Task: estimate the r2SCAN ΔSCF on r2SCAN+rVV10 geometries result for a surface Ti atom (bonded to 5 N, and to O of the adsorbate; 0.1 Å below the adsorbate-free surface's top heavy atom; one of 3 alike) beside intact adsorbed tricarbonyl(1,3-cyclohexadiene)ruthenium on pristine TiN(100) (adsorbed at a surface density of 0.86 × 10¹⁴ per cm²) (remark: its lab check passed, but had no case like this).
Answer: Ti 2p3/2 core-level shift with respect to the substrate line 0.18 eV, initial-state contribution to the Ti 2p3/2 core-level shift relative to the substrate peak 0.27 eV and final-state contribution to the Ti 2p3/2 core-level shift relative to the substrate peak -0.09 eV

Q: What does optB88-vdW//r2SCAN+rVV10 give for the reaction O-H* + HfCpCl3 → O-HfCl3* + CpH (HfCpCl3 = trichloro(cyclopentadienyl)hafnium) on amorphous SiO<sub>2</sub> surface bearing 4.1 OH groups per nm² (cell footprint 1.45 nm²) (remark: r2SCAN+rVV10 missed its lab check on barriers; one patch of a glass that a learned potential made; the adsorbed and transition states count from slightly different forms of the surface; the reference surface relaxed to a lower form; the slab has a lower form)?
A: The activation energy E<sub>a</sub> referenced to the adsorbed state is 1.04 eV.

Q: What does r2SCAN+rVV10 give for the reaction Hf(NEtMe)4 → HfC12H32N4(H)* (in which the surface's O-H bond parts, with what it took from the surface in brackets; Hf(NEtMe)4 = tetrakis(ethylmethylamido)hafnium) at a full inhibitor layer of butanethiol (bound by BuSH + OH* → C4H9S* + H2O; 3.3 per nm²), less one molecule per cell, on amorphous HfO<sub>2</sub> surface bearing 6.7 OH groups per nm² (cell footprint 1.19 nm²) (remark: not checked against measurements; one patch of a glass that a learned potential made)?
A: The final-state energy with products adsorbed, relative to reactants at infinite separation is -1.72 eV.

Task: estimate the r2SCAN+rVV10 result for monoclinic (P21/c) HfO2 with uncompensated vacancies on 1.56% of the O sites (clamped to the polar phase's (111) plane at +2% biaxial strain, in its own lowest orientation, Hf32O63 cell).
Answer: mass density ρ 10.548 g/cm3 and effective polar vibrational mode frequency 342 1/cm

Task: estimate the RPBE//rev-vdW-DF2 result for SiBr<sub>2</sub>I(a) → SiBrI(a) + Br(a) on the Si-terminated (112) face of the tetragonal polymorph of MoSi<sub>2</sub> (remark: the saddle has no imaginary mode on a rigid slab).
Answer: energy barrier for the surface reaction from the adsorbed initial state 0.35 eV

Task: estimate the LAK on r2SCAN geometries result for an In atom (neighbours O at 2.10, 2.11 and 2.11 Å; nearest metal Zn at 2.74 Å; 2.06 Å from the defect) with the most spin in its sphere at an O vacancy holding one H (charge 0; as H on metal; the missing O was bonded to 2 In, 1 Ga and 1 Zn; nearest metals Zn at 1.6 Å, In at 2.1 Å, In at 2.7 Å, Ga at 3.2 Å and Zn at 3.5 Å) in amorphous InGaZnO4 of low density (5.53 g/cm³) (remark: a learned potential made the glass; this form is never the stable one in HSE06).
Answer: integrated s spin density within the atom's PAW sphere 0.169 electrons, p-projected spin density integrated over the atomic PAW sphere 0.109 electrons and atomic d spin population ρ<sub>d</sub> within the PAW radius -0.013 electrons

Task: estimate the PBE0-D3(BJ) result for the gas-phase reaction Ru(CO)5 → Ru(CO)4 + CO (remark: this method missed its lab check).
Answer: bond dissociation enthalpy at 298 K 144.4 kJ/mol and reaction entropy at 298 K and 1 bar 164 J/(mol K)

Q: What does HISS give for N on O's site in amorphous In-Ga-Zn oxide (In:Ga:Zn = 1:4:1) (at an O site originally bonded to Ga at 1.83 Å, Ga at 1.87 Å, In at 2.25 Å) (remark: a learned potential made the glass; not checked against measurements, and a related check on crystals missed; one site in one model)?
A: The reaction energy E<sub>r</sub> for occupying the vacant O site from ½N<sub>2</sub> (charge state going from 0 to -1, electron chemical potential at the CBM, negative if downhill) is -0.96 eV and the reaction energy E<sub>r</sub> for occupying the vacant O site from ½N<sub>2</sub> (charge state going from +2 to -1, electron chemical potential at the CBM, negative if downhill) is -2.57 eV.